r2SCAN run on Mn2Ga5 (space group P4/mbm, tetragonal) finished: volumetric mass density = 7.32 g cm⁻³, formation energy ΔEcp relative to the most competing phases = 18 meV/atom, atomization energy per atom = 3.10 eV/atom, DOS at the Fermi level = 0.35 per eV per atom
r2SCAN+rVV10 run on SnO2(110) [P42/mnm]/GeO2(100) [P42/mnm] finished: work of separation = 1.39 J m-2, shortest film–substrate distance = 1.83 Å, dipole-induced potential shift at the interface = -0.376 eV
r2SCAN+rVV10 run on MgI2(0001) [P-3m1]/SrCuAs(11-20) [P63/mmc] finished: work of separation = 0.279 J m-2, shortest film–substrate distance = 3.79 Å, dipole-induced potential shift at the interface = -0.395 eV
r2SCAN+rVV10 run on KLaTe2(10-11) [R-3m]/GeO2(100) [P42/mnm] finished: work of separation = 0.582 J m-2, shortest film–substrate distance = 2.44 Å, dipole-induced potential shift at the interface = -1.93 eV
HSE06 + SOC run on InAs0.3125P0.6875/Si0.125Ge0.75Sn0.125 heterojunction on In0.875Ga0.125P(110) (remark: this method failed a lab check: barrier for electrons) finished: conduction band discontinuity ΔEc (positive if higher in Si0.125Ge0.75Sn0.125) = -0.0171 eV
r2SCAN+rVV10 with HSE06 band edges run on Fm-3m LiCl(100) on Fm-3m Cs2PtCl6(111), fit 2 finished: valence band discontinuity ΔEv (positive if higher in LiCl) = -0.399 eV, conduction band discontinuity ΔEc (positive if higher in LiCl) = 4.34 eV
r2SCAN+rVV10 run on P42/mnm IrO2(100) on P42/mnm MgTa2O6(100) finished: shortest film–substrate distance = 1.92 Å, dipole-induced potential shift at the interface = -0.239 eV
r2SCAN+rVV10 run on MgMoO4(110) [C2/m]/CdS(110) [F-43m] finished: work of separation = 0.386 J m-2, shortest film–substrate distance = 2.34 Å, dipole-induced potential shift at the interface = -0.606 eV